Formula & Symmetry & Case & Theory & Remark & m$_{e}$* [m0] & measured \\
\hline
β-NaS & - & under biaxial strain of +1.5% in the (11$\bar{2}$0) plane & PBE & - & 0.47 & - \\
Pb2BiNbO6 & Pmm2 & at 6 GPa & PBEsol & - & 0.45 & - \\
Al$_{2}$Ga$_{3}$InN$_{6}$ & P3m1, No. 156 & - & revPBE+D3(BJ) & - & 0.19 & - \\
Al$_{2}$BN$_{3}$ & P3m1, No. 156 & at p = 4 GPa & vdW-DF-cx & doubtful & 0.56 & - \\
ScGa2BN4 & P3m1 & - & r2SCAN & - & 0.78 & - \\
InMn$_{2}$LiTe$_{4}$ & I$\bar{4}$2m, No. 121 & - & PBEsol & - & 0.79 & - \\
Sc2InAlN4 & Pmmm & at 20 GPa & LDA & - & 0.22 & - \\
Al$_{2}$GeO$_{4}$F$_{2}$ & Pnma, No. 62 & - & r2SCAN & - & 0.45 & - \\
Pb4SSe2Te & Pm & - & LDA & - & 0.34 & - \\
ZrHfPb$_{2}$O$_{6}$ & I4mm, No. 107 & at p = 5 GPa & r2SCAN & - & 0.32 & - \\
cubic SrTiO3 & Pm-3m & - & PBE & - & 0.58 & electron mass 1.3 m_e (density-of-states, degenerate n-type, Schottky barrier tunnelling) \\
Ti$_{3}$HfO$_{8}$ & P2, No. 3 & under biaxial strain of +2% in the (001) plane & GFN1-xTB (tight binding) & doubtful & 4.50 & - \\
SbSI & Pnma, No. 62 & +2.25% strain applied along the [001] axis & r²SCAN+D3(BJ) & - & 0.36 & - \\
gamma-Y$_{2}$Si$_{2}$O$_{7}$ & - & under biaxial strain of -1.5% in the (001) plane & PBEsol & - & 0.52 & - \\
Zn$_{2}$MgO$_{3}$ & Imm2, No. 44 & - & PBE & - & 0.23 & - \\
SI & Aea2, No. 41 & at the lattice parameters of SBr & r²SCAN+rVV10 & - & 0.55 & - \\
TiSiN$_{2}$O & Cm, No. 8 & - & PBEsol & - & 1.72 & - \\
GeSi5N8 & I-4 & +1% biaxial strain in the (110) plane & GLLB-SC & - & 0.55 & - \\
beta-Li$_{3}$PO$_{4}$ & Pmn2$_{1}$, No. 31 & - & rSCAN & - & 0.60 & - \\
TiZrPb$_{2}$O$_{6}$ & I4/m, No. 87 & - & LDA & doubtful & 0.77 & - \\
Cs$_{2}$TeSe$_{2}$ & Cmc2$_{1}$, No. 36 & +1.6% strain applied along the [010] axis & LDA & - & 0.56 & - \\
elpasolite YLiCs$_{2}$Cl$_{6}$ & - & +1% strain applied along the [110] axis & PBEsol & - & 1.24 & - \\
GeSi$_{3}$O$_{8}$ & Cmmm, No. 65 & - & PBEsol & - & 0.43 & - \\
HfSc$_{2}$SrO$_{6}$ & Imm2, No. 44 & under biaxial strain of -0.75% in the (001) plane & PBEsol & - & 1.29 & - \\
Zn$_{2}$As$_{2}$O$_{7}$ & C2/m, No. 12 & under biaxial strain of +1.2% in the (010) plane & PBE & - & 0.27 & - \\
In3GaP4 & Cm & -1% biaxial strain in the (100) plane & PBE & - & 0.06 & - \\
ZnCdTe$_{2}$ & P$\bar{4}$m2, No. 115 & -1.6% strain applied along the [001] axis & PBEsol+D3(BJ) & - & 0.08 & - \\
K4BePAs & R3m & +2.25% shear strain between [1-100] and [0001] & PBE & - & 0.28 & - \\
TiZr$_{2}$Sr$_{3}$O$_{9}$ & Cmmm, No. 65 & [010]–[100] shear strain: +2.25% & AM05 & - & 0.66 & - \\
Ga$_{2}$InBiO$_{6}$ & R3, No. 146 & [1$\bar{1}$00]–[0001] shear strain: +3.6% & PBE & - & 0.63 & - \\
CdPbO2 & - & sheet, -2% biaxial strain in its plane & PBEsol & - & 0.80 & - \\
GaInCdO$_{4}$ & Imma, No. 74 & under biaxial strain of -0.75% in the (100) plane & LDA & - & 0.15 & - \\